Calculated properties

DFT (r2SCAN) predicts that FeGa₂Ge (P4₂nm, #102) has a magnetic moment of 0.00 μ_B/atom.
r2SCAN+U gives CuTi₂MoO₆ (P2₁/c, #14) (remark: the magnetic order is undecided) a magnetic moment of 0.00 μ_B/atom.
DFT (r2SCAN) gives CaNdNi₆ (P3m1, #156) a cell volume per atom of 14.5 Å³/atom.
r2SCAN+U predicts that CaAgCoF₆ (C2, #5) (remark: the magnetic order is undecided) has a magnetic moment of 0.15 μ_B/atom.
DFT (r2SCAN) predicts that SrCrCoPdP₃ (Pnma, #62) has a cell volume per atom of 17.2 Å³/atom.
DFT (r2SCAN) predicts that ScW₄B (Cmcm, #63) has a magnetic moment of 0.00 μ_B/atom.
hybrid DFT (HSE06) predicts that Hf4Zr3GeO16 (I-4m2) has a magnetic moment of 0.00 μ_B/atom.
r2SCAN+rVV10 predicts that NH₄CrCl₃ (Cc, #9) has a heat of formation of -0.96 eV per atom.
DFT (r2SCAN) gives Cu₂AuGe (Pmn2₁, #31) a heat of formation of 0.07 eV per atom.
hybrid DFT (HSE06) predicts that La₂HfO₅ (Pnma, #62) has a calculated smallest direct gap of 5.61 eV and a bandgap calculated with spin–orbit coupling (SOC) of 5.56 eV.
DFT (r2SCAN) predicts that Sr₄TaP (P3̄m1, #164) has a ρ_calc of 3.53 g/cm3, a formation energy ΔEcp relative to the most competing phases of 67 meV atom⁻¹, an atomisation energy per atom of 3.55 eV per atom and a DOS at EF of 0.55 per eV per atom.
r2SCAN+U+rVV10 predicts that Bi₂CuCoO₆ (I4/m, #87) has a ρ_calc of 9.32 g/cm3 and a formation energy ΔEcp relative to the most competing phases of 132 meV atom⁻¹.
DFT (r2SCAN) predicts that Cs₃MgInSn₃ (P2₁/m, #11) has a cell volume per atom of 46.3 Å³/atom.
hybrid DFT (HSE06) gives PdSiS₃ (Pbam, #55) a calculated smallest direct gap of 2.61 eV.
hybrid DFT (HSE06) predicts that HgPd₃Te₄ (C2/m, #12) has a calculated VBM–CBM gap of 0.00 eV.
DFT (r2SCAN) gives YMgAuO₃ (P3m1, #156) a magnetic moment of 0.00 μ_B/atom.
r2SCAN+rVV10 predicts that Pd₂O(SO₄) (I4̄2d, #122) has a ρ_calc of 5.60 g/cm3, a formation energy ΔEcp relative to the most competing phases of 36 meV atom⁻¹ and an atomisation energy per atom of 4.22 eV per atom.
DFT (r2SCAN) gives gamma-Ge₃N₄ a magnetic moment of 0.00 μ_B/atom.
DFT (r2SCAN) predicts that Sr₈Ni₄O₁₅ (C2/m, #12) has a ρ_calc of 5.51 g/cm3, a formation energy ΔEcp relative to the most competing phases of 24 meV atom⁻¹, an atomisation energy per atom of 5.06 eV per atom and a DOS at EF of 0.13 per eV per atom.
DFT (r2SCAN) gives La2TiAu4O2 (P-1) (remark: the magnetic order is undecided) a maximum atomic magnetic moment μ_max of 0.64 μ_B, a saturation magnetization of 0.04 T, a spin polarization ratio at the Fermi energy (absolute value) of 7 % and an energy gain of the FM state over the most stable alternative spin configuration of 0.0 meV per magnetic atom.
DFT (r2SCAN) predicts that SrSnC (Cmce, #64) has a magnetic moment of 0.00 μ_B/atom.
r2SCAN+D4 gives LiGa3GeBiSb (R3m) a ρ_calc of 6.05 g/cm3, a formation energy ΔEcp relative to the most competing phases of 26 meV atom⁻¹ and a DOS at EF of 0.01 per eV per atom.
DFT (r2SCAN) gives MnRu₂Ga₂Ge (P4mm, #99) an elastic shear modulus of 58 GPa and a Young modulus of 154 GPa.
DFT (r2SCAN) predicts that the (001) surface of CeTaN3 (Pnma) has a surface energy σ of 1.44 J m-2.
DFT (r2SCAN) predicts that Li₂NiMo₃N₆ (P6₃/mcm, #193) has a maximum atomic magnetic moment μ_max of 1.05 μ_B, a saturation magnetization of 0.00 T, a spin polarization ratio at the Fermi energy (absolute value) of 0.00 % and an energy gain of the FM state over the most stable alternative spin configuration of -23 meV per magnetic atom.
DFT (r2SCAN) predicts that Y₂MoN₃ (C2/m, #12) has a heat of formation of -1.51 eV per atom.
DFT (r2SCAN) gives GeTc₂O₆(001) surface (P4₂/mnm, #136) a surface energy σ of 1.76 J m-2.
r2SCAN+U predicts that RaLaV2O6 (P4/nmm) has a maximum atomic magnetic moment μ_max of 1.40 μ_B, a saturation magnetization of 0.00 T and an energy gain of the FM state over the most stable alternative spin configuration of -7 meV per magnetic atom.
r2SCAN+rVV10 predicts that Hf₂PS₂ (P6₃/mmc, #194) has a cell volume per atom of 20.7 Å³/atom.
DFT (r2SCAN) predicts that LiTa₁₂O₁₂ (P4/mmm, #123) (plane: (0 0 1), along: 1 0 0) has an ideal shear strength on the (001) plane along the a axis of 31.7 GPa and a critical shear strain γc at peak stress of 30 %.
DFT (r2SCAN) predicts that RaBaCaIrO₆ (F4̄3m, #216) (remark: the crystal is unstable) has a decomposition energy per O₂ released of 4.02 eV per molecule.
PBEsol against the same mixture relaxed again predicts that Sc₂Fe₃Si₃ (P4/nmm, #129) (compare: mixture) has a PBEsol energy relative to the mixture of competing phases of 59 meV atom⁻¹.